Simulation summary

CsKVCl6 (Cm) | r2SCAN+U+rVV10 | electron effective mass m_n* (density of states): 2.8 mₑ | CB effective density of states at room temperature: 1.2e+20 per cm³ | energy distance to the next-lowest conduction band with the same spin orientation: 0.06 eV | spin splitting between the conduction band edges: 0.85 eV | hole effective mass: 3.4 mₑ | m_dh*: 2.0 mₑ
Cs2CaH4 (I4/mmm) | r²SCAN | electron effective mass m_n* (density of states): 2.4 mₑ | CB effective density of states at room temperature: 9e+19 per cm³ | spacing of the two lowest CBs: 0.81 eV | hole effective mass: 1.4 mₑ | m_dh*: 3.7 mₑ | effective density of states in the valence band at room temperature: 1.8e+20 per cm³
LaAuO2 (P6_3/mmc) | r²SCAN | electron effective mass m_n* (density of states): 1.3 mₑ | CB effective density of states at room temperature: 3.9e+19 per cm³ | spacing of the two lowest CBs: 0.27 eV | hole effective mass: 1.9 mₑ | m_dh*: 6.1 mₑ | effective density of states in the valence band at room temperature: 3.8e+20 per cm³
Na3Ca3AlP4 (P6_3mc) | r²SCAN | electron effective mass m_n* (density of states): 0.46 mₑ | CB effective density of states at room temperature: 7.8e+18 per cm³ | spacing of the two lowest CBs: 0.50 eV | hole effective mass: 0.60 mₑ | m_dh*: 0.76 mₑ | effective density of states in the valence band at room temperature: 1.7e+19 per cm³
CsBaLaCl6 (P-31c) | r2SCAN+rVV10 | electron effective mass m_n* (density of states): 36 mₑ | CB effective density of states at room temperature: 5.4e+21 per cm³ | spacing of the two lowest CBs: 0.00 eV | hole effective mass: 12 mₑ | m_dh*: 20 mₑ | effective density of states in the valence band at room temperature: 2.2e+21 per cm³
Fr2ZrTe3O12 (R-3m) | r²SCAN | electron effective mass m_n* (density of states): 0.47 mₑ | CB effective density of states at room temperature: 8.2e+18 per cm³ | spacing of the two lowest CBs: 2.85 eV | hole effective mass: 2.9 mₑ | m_dh*: 8.2 mₑ | effective density of states in the valence band at room temperature: 5.9e+20 per cm³
C5H11NO5 (Cc) | r2SCAN+rVV10 | electron effective mass m_n* (density of states): 9.6 mₑ | CB effective density of states at room temperature: 7.5e+20 per cm³ | spacing of the two lowest CBs: 0.03 eV | hole effective mass: 8.3 mₑ | m_dh*: 15 mₑ | effective density of states in the valence band at room temperature: 1.4e+21 per cm³
Li4FeW2SbO12 (P1) | r2SCAN+U | electron effective mass m_n* (density of states): 0.87 mₑ | CB effective density of states at room temperature: 2e+19 per cm³ | energy distance to the next-lowest conduction band with the same spin orientation: 0.22 eV | hole effective mass: 4.5 mₑ | m_dh*: 7.1 mₑ | effective density of states in the valence band at room temperature: 4.8e+20 per cm³
Li3Sr2US6 (C2/m) | r²SCAN | electron effective mass m_n* (density of states): 14 mₑ | CB effective density of states at room temperature: 1.3e+21 per cm³ | energy distance to the next-lowest conduction band with the same spin orientation: 0.00 eV | m_dh*: 24 mₑ | effective density of states in the valence band at room temperature: 2.9e+21 per cm³ | spacing between the uppermost valence band and the next one of like spin: 0.53 eV
SrMg2S3 (P-3m1) | r²SCAN | electron effective mass m_n* (density of states): 1.2 mₑ | CB effective density of states at room temperature: 3.3e+19 per cm³ | spacing of the two lowest CBs: 0.93 eV | hole effective mass: 0.69 mₑ | m_dh*: 0.80 mₑ | effective density of states in the valence band at room temperature: 1.8e+19 per cm³
AgFeCl5 (C2/c) | r2SCAN+U+rVV10 | electron effective mass m_n* (density of states): 1.9 mₑ | CB effective density of states at room temperature: 6.6e+19 per cm³ | energy distance to the next-lowest conduction band with the same spin orientation: 0.18 eV | hole effective mass: 0.77 mₑ | m_dh*: 2.2 mₑ | effective density of states in the valence band at room temperature: 8.4e+19 per cm³
KCaLaCl6 (P-31c) | r2SCAN+rVV10 | electron effective mass m_n* (density of states): 44 mₑ | CB effective density of states at room temperature: 7.4e+21 per cm³ | spacing of the two lowest CBs: 0.00 eV | hole effective mass: 5.6 mₑ | m_dh*: 10 mₑ | effective density of states in the valence band at room temperature: 8.5e+20 per cm³
Zr2O(AsO4)2 (C2/m) | r²SCAN | electron effective mass m_n* (density of states): 8.5 mₑ | CB effective density of states at room temperature: 6.2e+20 per cm³ | spacing of the two lowest CBs: 0.00 eV | hole effective mass: 4.3 mₑ | m_dh*: 6.6 mₑ | effective density of states in the valence band at room temperature: 4.2e+20 per cm³
FeC6N6H4 (P2_1/c) | r2SCAN+rVV10 | electron effective mass m_n* (density of states): 8.7 mₑ | CB effective density of states at room temperature: 6.5e+20 per cm³ | spacing of the two lowest CBs: 0.00 eV | hole effective mass: 7.2 mₑ | m_dh*: 12 mₑ | effective density of states in the valence band at room temperature: 1.1e+21 per cm³
Pb2SnAs2S6 (P-3) | r2SCAN+rVV10 | electron effective mass m_n* (density of states): 4.0 mₑ | CB effective density of states at room temperature: 2e+20 per cm³ | spacing of the two lowest CBs: 0.00 eV | hole effective mass: 0.36 mₑ | m_dh*: 0.35 mₑ | effective density of states in the valence band at room temperature: 5.2e+18 per cm³
Na2Sc2TeS6 (C2/m) | r²SCAN | electron effective mass m_n* (density of states): 5.1 mₑ | CB effective density of states at room temperature: 2.9e+20 per cm³ | spacing of the two lowest CBs: 0.01 eV | hole effective mass: 1.2 mₑ | m_dh*: 5.3 mₑ | effective density of states in the valence band at room temperature: 3e+20 per cm³
Cs2NbI4Cl2 (I4/mmm) | r2SCAN+rVV10 | electron effective mass m_n* (density of states): 3.1 mₑ | CB effective density of states at room temperature: 1.3e+20 per cm³ | energy distance to the next-lowest conduction band with the same spin orientation: 0.04 eV | hole effective mass: 6.2 mₑ | m_dh*: 4.8 mₑ | effective density of states in the valence band at room temperature: 2.6e+20 per cm³
C14H14CdO8 (P-1) | r2SCAN+rVV10 | electron effective mass m_n* (density of states): 5.7 mₑ | CB effective density of states at room temperature: 3.4e+20 per cm³ | spacing of the two lowest CBs: 0.21 eV | hole effective mass: 7.2 mₑ | m_dh*: 8.3 mₑ | effective density of states in the valence band at room temperature: 6e+20 per cm³
FrGa3Cl8 (C2/m) | r2SCAN+rVV10 | electron effective mass m_n* (density of states): 3.6 mₑ | CB effective density of states at room temperature: 1.7e+20 per cm³ | spacing of the two lowest CBs: 0.08 eV | hole effective mass: 6.3 mₑ | m_dh*: 12 mₑ | effective density of states in the valence band at room temperature: 1.1e+21 per cm³
TlMoBr5 (P-1) | r2SCAN+U+rVV10 | electron effective mass m_n* (density of states): 0.90 mₑ | CB effective density of states at room temperature: 2.2e+19 per cm³ | energy distance to the next-lowest conduction band with the same spin orientation: 0.08 eV | spin splitting between the conduction band edges: 1.72 eV | hole effective mass: 2.6 mₑ | m_dh*: 2.6 mₑ
C4H6S4 (P2_1/c) | r2SCAN+rVV10 | electron effective mass m_n* (density of states): 2.6 mₑ | CB effective density of states at room temperature: 1.1e+20 per cm³ | spacing of the two lowest CBs: 0.00 eV | hole effective mass: 3.0 mₑ | m_dh*: 4.6 mₑ | effective density of states in the valence band at room temperature: 2.5e+20 per cm³
Cs2AgPuI6 (C2/m) | r2SCAN+rVV10 | electron effective mass m_n* (density of states): 11 mₑ | CB effective density of states at room temperature: 8.6e+20 per cm³ | energy distance to the next-lowest conduction band with the same spin orientation: 0.00 eV | spin splitting between the conduction band edges: 1.54 eV | m_dh*: 16 mₑ | effective density of states in the valence band at room temperature: 1.5e+21 per cm³
HeSiO2 (R-3c) | r²SCAN | electron effective mass m_n* (density of states): 0.82 mₑ | CB effective density of states at room temperature: 1.9e+19 per cm³ | spacing of the two lowest CBs: 0.53 eV | hole effective mass: 1.9 mₑ | m_dh*: 7.7 mₑ | effective density of states in the valence band at room temperature: 5.4e+20 per cm³
SrPb2Se3 (Immm) | r2SCAN+rVV10 | electron effective mass m_n* (density of states): 0.65 mₑ | CB effective density of states at room temperature: 1.3e+19 per cm³ | spacing of the two lowest CBs: 0.22 eV | hole effective mass: 0.30 mₑ | m_dh*: 0.49 mₑ | effective density of states in the valence band at room temperature: 8.7e+18 per cm³